Simulation summary

triclinic NiSi$_3$P$_2$ (P1, no. 1); DFT-r2SCAN; real part of the relative permittivity at 633 nm 22; ε″(633 nm) 15